the gas-phase reaction ZrI(OMe)3 → ZrI(OMe)2 + OMe was studied in a collision-limit estimate on ωB97M(2)//PBE0-D3(BJ) (remark: not checked against measurements), where its log10 of the upper-bound first-order rate constant (s⁻¹) in the high-pressure limit at 200 °C equals -33.3, its log10 of the upper-bound first-order rate constant (s⁻¹) in the high-pressure limit at 300 °C equals -24.0 and its log10 of the upper-bound first-order rate constant (s⁻¹) in the high-pressure limit at 400 °C equals -17.5.
the gas-phase reaction Ti(MeCp)Me3 → Ti(MeCp)Me2 + Me was studied in a collision-limit estimate on CCSD(T)//PBE0-D3(BJ) (remark: not checked against measurements), where its log10 of the upper-bound first-order rate constant (s⁻¹) in the high-pressure limit at 200 °C equals -7.8, its log10 of the upper-bound first-order rate constant (s⁻¹) in the high-pressure limit at 300 °C equals -3.3 and its log10 of the upper-bound first-order rate constant (s⁻¹) in the high-pressure limit at 400 °C equals 0.0.
Within a collision-limit estimate on ωB97M-V//PBE0-D3(BJ), the gas-phase reaction Ti(NCO)(OMe)3 → Ti(OMe)3 + NCO (remark: not checked against measurements) is found to have a log10 of the upper-bound first-order rate constant (s⁻¹) in the high-pressure limit at 200 °C of -24.6, a log10 of the upper-bound first-order rate constant (s⁻¹) in the high-pressure limit at 300 °C of -16.7 and a log10 of the upper-bound first-order rate constant (s⁻¹) in the high-pressure limit at 400 °C of -11.2.
the gas-phase reaction AlMeCl2(NH3) → AlMeCl2 + NH3 was studied in a collision-limit estimate on CCSD(T)//PBE0-D3(BJ) (remark: not checked against measurements), where its log10 of the upper-bound first-order rate constant (s⁻¹) in the high-pressure limit at 200 °C equals 2.7, its log10 of the upper-bound first-order rate constant (s⁻¹) in the high-pressure limit at 300 °C equals 5.2 and its log10 of the upper-bound first-order rate constant (s⁻¹) in the high-pressure limit at 400 °C equals 6.9.
Within a collision-limit estimate on r²SCAN-D4//PBE0-D3(BJ), the gas-phase reaction MoCl4(OH) → MoCl4 + OH (remark: not checked against measurements) is found to have a log10 of the upper-bound first-order rate constant (s⁻¹) in the high-pressure limit at 200 °C of -11.3, a log10 of the upper-bound first-order rate constant (s⁻¹) in the high-pressure limit at 300 °C of -6.4 and a log10 of the upper-bound first-order rate constant (s⁻¹) in the high-pressure limit at 400 °C of -3.0.
Within a collision-limit estimate on CCSD(T)//PBE0-D3(BJ), the gas-phase reaction GeF4(OH2) → GeF4 + H2O (remark: not checked against measurements; at the collision or kT/h limit) is found to have a log10 of the upper-bound first-order rate constant (s⁻¹) in the high-pressure limit at 200 °C of 13.0 and a log10 of the upper-bound first-order rate constant (s⁻¹) in the high-pressure limit at 300 °C of 13.1.
the gas-phase reaction YCp2(NEt2) → YCp2 + NEt2 was studied in a collision-limit estimate on PBE0-D3(BJ) (remark: not checked against measurements), where its log10 of the upper-bound first-order rate constant (s⁻¹) in the high-pressure limit at 200 °C equals -16.7, its log10 of the upper-bound first-order rate constant (s⁻¹) in the high-pressure limit at 300 °C equals -10.3 and its log10 of the upper-bound first-order rate constant (s⁻¹) in the high-pressure limit at 400 °C equals -5.8.
Within a collision-limit estimate on ωB97M(2)//PBE0-D3(BJ), the gas-phase reaction SnMe2Cl2 → SnMe2Cl + Cl (remark: not checked against measurements) is found to have a log10 of the upper-bound first-order rate constant (s⁻¹) in the high-pressure limit at 200 °C of -26.6, a log10 of the upper-bound first-order rate constant (s⁻¹) in the high-pressure limit at 300 °C of -19.0 and a log10 of the upper-bound first-order rate constant (s⁻¹) in the high-pressure limit at 400 °C of -13.6.
the gas-phase reaction GaH2(OtBu) → GaH(OtBu) + H was studied in a collision-limit estimate on r²SCAN-D4//PBE0-D3(BJ) (remark: not checked against measurements), where its log10 of the upper-bound first-order rate constant (s⁻¹) in the high-pressure limit at 200 °C equals -18.1, its log10 of the upper-bound first-order rate constant (s⁻¹) in the high-pressure limit at 300 °C equals -12.0 and its log10 of the upper-bound first-order rate constant (s⁻¹) in the high-pressure limit at 400 °C equals -7.8.
the gas-phase reaction WCl5(NiPr2) → WCl5 + NiPr2 was studied in a collision-limit estimate on ωB97M(2)//PBE0-D3(BJ) (remark: not checked against measurements; spin-orbit coupling is treated only roughly), where its log10 of the upper-bound first-order rate constant (s⁻¹) in the high-pressure limit at 200 °C equals -1.0, its log10 of the upper-bound first-order rate constant (s⁻¹) in the high-pressure limit at 300 °C equals 2.8 and its log10 of the upper-bound first-order rate constant (s⁻¹) in the high-pressure limit at 400 °C equals 5.4.
the gas-phase reaction CrF2 → CrF + F was studied in a collision-limit estimate on r²SCAN-D4//PBE0-D3(BJ) (remark: not checked against measurements), where its log10 of the upper-bound first-order rate constant (s⁻¹) in the high-pressure limit at 200 °C equals -38.8, its log10 of the upper-bound first-order rate constant (s⁻¹) in the high-pressure limit at 300 °C equals -29.3 and its log10 of the upper-bound first-order rate constant (s⁻¹) in the high-pressure limit at 400 °C equals -22.5.
Within a collision-limit estimate on ωB97M(2)//PBE0-D3(BJ), the gas-phase reaction GaMe2F → GaMe2 + F (remark: not checked against measurements) is found to have a log10 of the upper-bound first-order rate constant (s⁻¹) in the high-pressure limit at 200 °C of -45.6, a log10 of the upper-bound first-order rate constant (s⁻¹) in the high-pressure limit at 300 °C of -34.7 and a log10 of the upper-bound first-order rate constant (s⁻¹) in the high-pressure limit at 400 °C of -27.0.
the gas-phase reaction SiBr4 → SiBr3 + Br was studied in a collision-limit estimate on PBE0-D3(BJ) (remark: not checked against measurements), where its log10 of the upper-bound first-order rate constant (s⁻¹) in the high-pressure limit at 200 °C equals -21.4, its log10 of the upper-bound first-order rate constant (s⁻¹) in the high-pressure limit at 300 °C equals -14.6 and its log10 of the upper-bound first-order rate constant (s⁻¹) in the high-pressure limit at 400 °C equals -9.8.
the gas-phase reaction NbF5 → NbF4 + F was studied in a collision-limit estimate on r²SCAN-D4//PBE0-D3(BJ) (remark: not checked against measurements), where its log10 of the upper-bound first-order rate constant (s⁻¹) in the high-pressure limit at 200 °C equals -41.2, its log10 of the upper-bound first-order rate constant (s⁻¹) in the high-pressure limit at 300 °C equals -30.9 and its log10 of the upper-bound first-order rate constant (s⁻¹) in the high-pressure limit at 400 °C equals -23.6.
Within a collision-limit estimate on ωB97M-V//PBE0-D3(BJ), the gas-phase reaction Mg(OtBu)2 → Mg(OtBu) + OtBu (remark: not checked against measurements) is found to have a log10 of the upper-bound first-order rate constant (s⁻¹) in the high-pressure limit at 200 °C of -25.7, a log10 of the upper-bound first-order rate constant (s⁻¹) in the high-pressure limit at 300 °C of -17.9 and a log10 of the upper-bound first-order rate constant (s⁻¹) in the high-pressure limit at 400 °C of -12.4.
the gas-phase reaction GeHBr3 → GeBr3 + H was studied in a collision-limit estimate on PBE0-D3(BJ) (remark: not checked against measurements), where its log10 of the upper-bound first-order rate constant (s⁻¹) in the high-pressure limit at 200 °C equals -15.9, its log10 of the upper-bound first-order rate constant (s⁻¹) in the high-pressure limit at 300 °C equals -10.2 and its log10 of the upper-bound first-order rate constant (s⁻¹) in the high-pressure limit at 400 °C equals -6.2.
Within a collision-limit estimate on r²SCAN-D4//PBE0-D3(BJ), the gas-phase reaction [Hf(NCO)4]2 → 2 Hf(NCO)4 (remark: not checked against measurements) is found to have a log10 of the upper-bound first-order rate constant (s⁻¹) in the high-pressure limit at 200 °C of 8.7, a log10 of the upper-bound first-order rate constant (s⁻¹) in the high-pressure limit at 300 °C of 10.4 and a log10 of the upper-bound first-order rate constant (s⁻¹) in the high-pressure limit at 400 °C of 11.6.
Within a collision-limit estimate on ωB97M(2)//PBE0-D3(BJ), the gas-phase reaction Nb(SiH3)Cl4 → NbCl4 + SiH3 (remark: not checked against measurements) is found to have a log10 of the upper-bound first-order rate constant (s⁻¹) in the high-pressure limit at 200 °C of 2.2, a log10 of the upper-bound first-order rate constant (s⁻¹) in the high-pressure limit at 300 °C of 4.9 and a log10 of the upper-bound first-order rate constant (s⁻¹) in the high-pressure limit at 400 °C of 6.8.
the gas-phase reaction TiCl3(OPh) → TiCl3 + OPh was studied in a collision-limit estimate on CCSD(T)//PBE0-D3(BJ) (remark: not checked against measurements), where its log10 of the upper-bound first-order rate constant (s⁻¹) in the high-pressure limit at 200 °C equals -17.9, its log10 of the upper-bound first-order rate constant (s⁻¹) in the high-pressure limit at 300 °C equals -11.5 and its log10 of the upper-bound first-order rate constant (s⁻¹) in the high-pressure limit at 400 °C equals -7.0.
Within a collision-limit estimate on ωB97M-V//PBE0-D3(BJ), the gas-phase reaction SnF4(NH2Me) → SnF4 + MeNH2 (remark: not checked against measurements) is found to have a log10 of the upper-bound first-order rate constant (s⁻¹) in the high-pressure limit at 200 °C of 3.4, a log10 of the upper-bound first-order rate constant (s⁻¹) in the high-pressure limit at 300 °C of 5.9 and a log10 of the upper-bound first-order rate constant (s⁻¹) in the high-pressure limit at 400 °C of 7.7.
the gas-phase reaction Rh(acac)(C2H4)2 → Rh(acac)(C2H4) + C2H4 (acac: acetylacetonato) was studied in a collision-limit estimate on r²SCAN-D4//PBE0-D3(BJ) (remark: not checked against measurements), where its log10 of the upper-bound first-order rate constant (s⁻¹) in the high-pressure limit at 200 °C equals -1.6, its log10 of the upper-bound first-order rate constant (s⁻¹) in the high-pressure limit at 300 °C equals 2.0 and its log10 of the upper-bound first-order rate constant (s⁻¹) in the high-pressure limit at 400 °C equals 4.5.
the gas-phase reaction Al(NMe2)(OH)2 → Al(OH)2 + NMe2 was studied in a collision-limit estimate on PBE0-D3(BJ) (remark: not checked against measurements), where its log10 of the upper-bound first-order rate constant (s⁻¹) in the high-pressure limit at 200 °C equals -20.8, its log10 of the upper-bound first-order rate constant (s⁻¹) in the high-pressure limit at 300 °C equals -13.9 and its log10 of the upper-bound first-order rate constant (s⁻¹) in the high-pressure limit at 400 °C equals -9.0.
the gas-phase reaction HfI → Hf + I was studied in a collision-limit estimate on PBE0-D3(BJ) (remark: not checked against measurements; spin-orbit coupling is treated only roughly), where its log10 of the upper-bound first-order rate constant (s⁻¹) in the high-pressure limit at 200 °C equals -19.3, its log10 of the upper-bound first-order rate constant (s⁻¹) in the high-pressure limit at 300 °C equals -13.4 and its log10 of the upper-bound first-order rate constant (s⁻¹) in the high-pressure limit at 400 °C equals -9.3.
Within a collision-limit estimate on r²SCAN-D4//PBE0-D3(BJ), the gas-phase reaction Ge(OEt)2 → Ge(OEt) + OEt (remark: not checked against measurements) is found to have a log10 of the upper-bound first-order rate constant (s⁻¹) in the high-pressure limit at 200 °C of -20.6, a log10 of the upper-bound first-order rate constant (s⁻¹) in the high-pressure limit at 300 °C of -13.5 and a log10 of the upper-bound first-order rate constant (s⁻¹) in the high-pressure limit at 400 °C of -8.5.